Calculated properties

| crystal | symmetry | case | functional | remark | result |
|---|---|---|---|---|---|
| amorphous InGaO_x (In/Ga = 1/5) | - | O atom (bonded to 3 In at 2.07 to 2.09 Å), quenched sample no. 3, free of defects | LAK on r²SCAN geometries | such values missed their lab check; a learned potential made the glass | ¹⁷O quadrupolar coupling constant C_Q 4.01 MHz |
| the gas-phase protolysis Pt(CH2CHCH2)2 + CH3C(O)OH → Pt(CH2CHCH2)(CH3C(O)O) + CH3CHCH2 | - | - | r²SCAN-D4//ωB97X-D3(BJ) | the same calculation in ωB97M-V missed its lab check on transition metals' reaction enthalpies | reaction enthalpy ΔH_r (298 K) -10.9 kJ/mol |
| the second transition state in the aqueous cleavage of the Si-O bond of Si(OH)3-OPO(OH)2 (a cluster model of phosphosilicate glass) by acid hydrolysis with H3O⁺ | - | 3 further explicit waters, etchant at 1 mol/L, associative path; at this point: H transfer | ωB97M-V/SMD//B3LYP-D4 | - | Wiberg bond index (WBI) for the Si-O bond to the departing group 0.40 |
| hydroxylated cubic bixbyite Y2O3(111) with 3.1 bridging OH groups per nm² | - | reaction O-H* + InMe3 → O-InMe2* + CH4 (first ligand exchange), cell cross-section 1.94 nm² parallel to the surface | transition-state theory on RPBE//r²SCAN+rVV10 | r2SCAN+rVV10 missed its lab check on barriers | lg(k/s⁻¹), adsorbed state → TS, at 100 °C 2.0; lg(k/s⁻¹), adsorbed state → TS, at 200 °C 4.3; lg(k/s⁻¹), adsorbed state → TS, at 300 °C 5.8; lg(k/s⁻¹), adsorbed state → TS, at 400 °C 6.9 |
| one Si atom on free-standing graphene with a six-carbon vacancy (one hexagon) functionalized with 6 F atoms, one per rim carbon | - | at its landing site | r²SCAN+rVV10 | - | distance from the midplane of the sheet 1.85 Å; atoms-in-molecules (Bader) charge of the silicon atom 1.11 e; local moment of Si in the PAW sphere 0.00 Bohr magnetons; minimum guest-to-sheet silicon–carbon distance r_min 1.82 Å; maximum atomic displacement in the sheet 0.48 Å; net spin magnetisation 0.00 Bohr magnetons |
| the aqueous cleavage of the Si-O bond of Si(OH)F2-OH by HF with H3PO4 | - | 3 further explicit waters, etchant at 1 mol/L, its parts already together, associative path | PBE0-D3(BJ)/SMD//B3LYP-D4 | this method missed its lab check | reactant-complex free energy at 25 °C, referenced to the free reactants 16.5 kJ/mol; activation free energy from the separated reactants to the first transition state (Si–F bond formation) at 25 °C 34.5 kJ/mol; Gibbs energy change from the separated reactants to the first intermediate (adduct) at 25 °C 2.9 kJ/mol; ΔG of TS2 vs. separated reactants (H transfer, 25 °C) 13.3 kJ/mol; G(INT2, adduct) − G(separated reactants) at 25 °C 11.8 kJ/mol; ΔG of the product complex vs. separated reactants (25 °C) 7.2 kJ/mol |
| monoclinic HfO2 | - | B incorporated on the Hf sublattice, q = +3, B off its site (vacancy plus neighbouring interstitial), free-carrier scattering excluded, defect density 1×10²⁰ cm⁻³, lattice axes a < b < c | HSE06 (partly with r²SCAN force constants) + T-matrix and Boltzmann transport | the same calculation in r2SCAN missed its lab check on dopants that give free carriers; the defect's scattering is probably a little low; the host's anharmonic force constants fit less well than usual | lattice thermal conductivity κ_lat in the [100] direction at room temperature 9.36 W m-1 K-1; κ_L along b at room temperature 9.55 W m-1 K-1; κ_lat normal to the ab plane at room temperature 8.13 W m-1 K-1 |
| diamond cubic Si | - | Pt substitutional paired with a Sb substitutional, minimum-energy configuration at every charge state | HSE06 | the spin is unsure | ΔE_f (q = 0) at a hydrostatic volume change ΔV/V_0 = -1.5% 95 meV; ΔE_f (q = 0) at a hydrostatic volume change ΔV/V_0 = +1.5% -94 meV; ΔE_f at -2% biaxial strain in the (001) plane, lowest-energy defect orientation, q = 0 -44 meV; ΔE_f at +2% biaxial strain in the (001) plane, lowest-energy defect orientation, q = 0 -354 meV; strain-induced shift in formation energy for the lowest-energy defect orientation, uniaxial stress along [110], -1% strain, q = 0 -58 meV; strain-induced shift in formation energy for the lowest-energy defect orientation, uniaxial stress along [110], +1% strain, q = 0 -110 meV |
| amorphous indium gallium zinc oxide with an atomic ratio of In:Ga:Zn = 2:2:1 | - | O atom (neighbours Ga at 1.83 Å (which has 4 O), Zn at 1.92 Å (4 O), In at 2.07 Å (5 O)), pristine structure from quench run 7, 1 eV line broadening, absolute energy scale set by the measured peak of ZnO | r²SCAN with half a core hole | not checked against measurements; a learned potential made the glass | O K-edge XAS peak cross-section (1st of 2 peaks) 1.29 Mb; σ_abs at O K-edge peak 2 of 2 0.61 Mb |
| reaction Al(iPr-amd)I* → AlI* + iPr-amd* on Al-terminated Ni2Al3(10-11) | - | iPr-amd: N,N'-diisopropylacetamidinate | RPBE//rev-vdW-DF2 | this method puts whole depositions too far uphill | reaction energy at infinite separation of the adsorbed species -0.98 eV |
| am-SiO2 with a surface OH concentration of 4.1 per nm² | - | C atom (in C6H16NSi; bonded to 3 H and Si; one of 2 alike) of the adsorbed product of the step O-H* + SiMe3(NEt2) → O-SiMe2(NEt2)* + CH4, adsorption density 0.69 nm⁻² | HSE06 ΔSCF on r²SCAN+rVV10 geometries | not checked against measurements; one small patch, and a learned potential made the glass; the surface is metastable, as it has a lower form; the product may have lower forms | core-level C 1s binding-energy shift (relative to C bonded to 3 H and Si in gaseous SiMe3(NEt2)) 0.20 eV |
| cubic zinc blende Zn0.67Mg0.33O with Se replacing 8.33% of the anions | - | fully relaxed, single Zn32Mg16O44Se4 SQS | PBEsol | not checked against measurements | a lattice parameter 4.637 Å |
| MgZnO2 | #26 | Ga incorporated on the Zn sublattice, ordered alloy, elemental reference states for all atomic chemical potentials | r²SCAN with HSE06 band edges | not checked against measurements | defect formation energy at mid-gap -1.67 eV; favoured charge state with the Fermi energy at the middle of the band gap 1 e |
| BAs | #216 | Fe substituting for B at the As core of a 90° Shockley partial, Burgers vector 1/6⟨112⟩, line along ⟨110⟩, glide plane (111), core structure: glide set, with the double-period reconstruction, one defect per 13.5 Å of line | r²SCAN | this method missed its lab check in Si; the core shifts or is rebuilt, so it depends on the defects' spacing; includes the potential of a charged line, which depends on the cell; an electronic state is unsure | defect–dislocation interaction energy at defect charge q = -2, with attraction counted as positive 3.90 eV |
| short-circuited metal-ferroelectric-metal stack of orthorhombic Pca2_1 HfO2(001) with LaO-terminated LaNiO3(001) on both sides | - | 8-cation-plane film, cubic perovskite LaNiO3 lattice-matched to the film, atomically abrupt single-domain model, cubic fluorite (Fm-3m) reference for P | r²SCAN+rVV10 | this method missed its lab check; the electrode is strained by up to 6.6%; an electrode reconstructed; includes any change in the interface's bonding | electron barrier change ΔΦ_n upon polarization switching (away from the electrode minus toward it) 0.34 eV; effective electrode screening length (λ_eff) 0.029 Å |
| (100) facet of LiF | - | ligand transfer F* + AlCl2(CH3) → Cl* + AlFCl(CH3), which hands Cl to a top Li atom (originally bonded to 5 F), simulation cell with a 1.18 nm² cross-section parallel to the surface | ωB97M-V//r²SCAN+rVV10 | r2SCAN+rVV10 missed its lab check on barriers; a higher saddle may lie on the way; a lower path may exist | activation barrier relative to the adsorbed state 0.94 eV; ΔE_TS (relative to the separated reactants) -0.67 eV; reverse activation barrier relative to the adsorbed products 0.92 eV; overall energy barrier, desorption included (largest energy rise from any state to any later state) 1.62 eV |
| [Ir(C2H4NO2)(H2O)4]²⁺ in aqueous solution | - | octahedral, singlet, ligand bound by 1 amine N and 1 carboxyl O; ligand, in any protonation state: glycinate | ωB97M-V/SMD//B3LYP-D4 with no outer waters | - | Ir-O(carboxyl) bond order (Wiberg) 0.48; Ir–ligand Wiberg bond order (amine N donor) 0.54; smallest Wiberg bond order among the Ir–OH2 bonds 0.30; highest WBI among the Ir–H2O bonds 0.38 |
| P42/nmc tetragonal Hf0.25Zr0.75O2, Gd on 6.25% of cation sites, compensating O vacancies on 1.56% of O sites | - | fully relaxed, single Zr23Hf7Gd2O63 SQS | r²SCAN | the same calculation in r2SCAN+rVV10 missed its lab check | energy relative to the polar orthorhombic Pca2_1 phase 12.1 meV per formula unit |
| hexagonal La2O3 | P-3m1 | N on O's site next to a vacancy of O, charge 0, spin 1/2, on the O site with 6 La at a mean 2.73 Å and the O site with 4 La at a mean 2.39 Å, about Cs symmetry, nucleus: N with 4 La at 2.33 to 2.41 Å, part of the defect, 4.62 Å from the atom with the most spin | DD-PBE0 on HSE06 geometries | - | ¹⁴N isotropic hyperfine coupling constant 0.86 MHz; ¹⁴N anisotropic hyperfine constant b (A∥ = a + 2b) 0.32 MHz; ¹⁴N nuclear quadrupole coupling constant 0.82 MHz; Voronoi spin population of the atom 0.026 electrons |
| non-centrosymmetric orthorhombic Pca21 ZrO2 with Se on 3.12% of the anion positions | - | zero stress, Zr32O62Se2 supercell, homogeneous switching via Pbcm with O atoms crossing the cation planes | LDA | not checked against measurements | energy barrier to polarisation reversal, ΔE_b 81.8 meV per formula unit; energy difference between the reversed and initial states at fixed dopant positions 0.2 meV per formula unit; P_s along c (ΔP/2) 55.7 μC/cm2 |
| wurtzite GaN | #186 | Si incorporated on the Ga sublattice paired with a native N interstitial, charge +1, Cs symmetry, local vibrational mode: the 9th highest of 11, in a phonon gap | r²SCAN | its lab check passed, but had no case like this | ν_harm(¹⁵N) − ν_harm(¹⁴N) for isotopic substitution of the defect N -0.6 cm-1; change in harmonic wavenumber when the defect's silicon-28 atom is replaced by silicon-30 -5.4 cm-1 |
| gas-phase ion-pair formation e⁻ + PMe2(NEtMe) → PMe2⁻ + NEtMe⁺ (rearranged) + e⁻ | - | - | PBE0-D3(BJ)//ωB97X-D3(BJ) | not checked against measurements | thermochemical threshold at 0 K 7.58 eV |
| amorphous indium gallium zinc oxide with an atomic ratio of In:Ga:Zn = 3:1:1 | - | In atom (bonded to 5 O; 2.71 Å from the defect) at interstitial H (charge +1; as a hydroxyl; nearest metals In at 2.3 Å, In at 2.6 Å, In at 2.7 Å, In at 2.9 Å and In at 3.3 Å) | r²SCAN | such values missed their lab check, which had only other elements; a learned potential made the glass; includes a lasting rearrangement of the glass | quadrupole coupling constant C_Q of ¹¹⁵In -230 MHz; electric-field-gradient (EFG) asymmetry η 0.54 |
| C | #227 | B at an interstitial site, overall spin moment 0 μB when the defect charge is -1, 1 μB when it is -2, metastable arrangement when it is -1 | r²SCAN | the same atoms are lower as another defect; one charge would lose its carrier to a band | ΔQ (-1/-2) 0.62 amu^½ Å; largest atomic displacement between the -1 and -2 charge states 0.08 Å |
| reduced-density amorphous InGaZnO4 (ρ = 5.24 g cm⁻³) | - | O atom (bonded to 2 In and 1 Zn; 2.79 Å from the defect) at an O vacancy with one H 3.1 Å away (charge -1; as H on metal; the missing O was bonded to 1 In, 2 Ga and 1 Zn; the metals nearest to the vacant site are Zn at 1.6 Å, In at 2.0 Å, Ga at 2.3 Å, In at 3.2 Å and Ga at 3.4 Å) | r²SCAN | such values missed their lab check; a learned potential made the glass; it may ionize in a larger cell; metals trap two of the electrons, and in HSE06 such forms are almost never as stable as charge +1 | ¹⁷O quadrupolar coupling constant C_Q 4.39 MHz; electric-field-gradient (EFG) asymmetry η 0.69 |
| step Si3H8* → SiH3SiHSiH3* + H* on EtCp-precovered NiSi(111) (Ni/Si termination, 1.9 EtCp nm⁻²) | - | 1.54 nm² of surface per periodic cell | harmonic transition-state theory on optB88-vdW//rev-vdW-DF2 | the same calculation in rev-vdW-DF2 missed its lab check on clean surfaces' barriers | base-10 logarithm of the forward reaction rate constant in s⁻¹ at 200 °C 12.4; base-10 logarithm of the forward reaction rate constant in s⁻¹ at 300 °C 12.4; base-10 logarithm of the forward reaction rate constant in s⁻¹ at 400 °C 12.4; log10(k_rev/s⁻¹) at 300 °C, per site at unit coverages -0.4; log₁₀ of the reaction probability per gas-surface collision at 300 °C, without blocking by the layer -0.1 |
| Ge(100)-(2×1), with one OH and one H on each dimer, and every OH on the same side of the row | - | surface O atom (bonded to H, and to B of the adsorbate; donating an H bond to O; 0.5 Å above the adsorbate-free surface's top heavy atom) beside reacted BCl3 (split into BCl2HO (with OH from the slab, with no bond to the surface) and Cl (on Ge)), coverage 0.78 per nm² | PBEsol ΔSCF on r²SCAN+rVV10 geometries | its lab check passed, but had no case like this; other products may be lower | BE(O 1s) relative to E_vac of the surface prior to adsorption (single-line experimental calibration) 536.93 eV |
| MgAl2O4 spinel | - | K incorporated on the Mg sublattice | DD-RSH-CAM | - | nearest-neighbor K-O distance (charge state +3) 2.20 Å; displacement of K from the lattice site in charge state +3 0.01 Å; nearest-neighbor K-O distance (charge state +2) 2.30 Å; displacement of K from the lattice site in charge state +2 0.54 Å; nearest-neighbor K-O distance (charge state +1) 2.17 Å; displacement of K from the lattice site in charge state +1 0.12 Å |
| P42/nmc tetragonal HfO2, La on 12.5% of cation sites, compensating O vacancies on 3.12% of O sites | - | epitaxially strained to the (001) plane of the polar phase at -2% biaxial strain, in its own lowest-energy orientation, single Hf28La4O62 SQS | HSE06 on r²SCAN+rVV10 geometries | the same calculation in r2SCAN+rVV10 missed its lab check; the polar phase is strongly distorted; the tetragonal cell is distorted, and is tetragonal only on average | total energy relative to the ferroelectric orthorhombic (Pca2_1) film -29.3 meV per formula unit |
| the reactant complex of the gas-phase abstraction Al(CH3)2Cl + NH2 → Al(CH2)(CH3)Cl + NH3 | - | doublet | ωB97M-V//ωB97X-D3(BJ) | not checked against measurements | H − H(separated reactants) at 298 K -126.1 kJ/mol |
| OOH adsorbed on Ir(111) precovered with 3.1 acac per nm² | - | 1.61 nm² cell, acac: acetylacetonate | rev-vdW-DF2 | the layer rearranges into a lower form than its reference; an adsorbed state may be short-lived; the layer has a lower arrangement that the search missed; the search may have missed a lower arrangement of the layer | d_min(O–Ir), adsorbate O to surface Ir 2.02 Å; O–O bond length in the adsorbate 1.51 Å; intra-adsorbate O–H bond length 0.99 Å |
| amorphous InZnO_x (In/Zn = 2/1) | - | O atom (neighbours In at 2.14 Å (which has 5 O), In at 2.19 Å (5 O), In at 2.24 Å (6 O), In at 2.28 Å (6 O)), pristine structure from quench run 1, 1 eV line broadening, absolute energy scale set by the measured peak of ZnO | r²SCAN with a full core hole | not checked against measurements; a learned potential made the glass | O K-edge XAS peak cross-section (1st of 3 peaks) 1.11 Mb; σ_abs at O K-edge peak 2 of 3 0.85 Mb; oxygen K-edge X-ray absorption cross section at peak 3 of 3 0.40 Mb |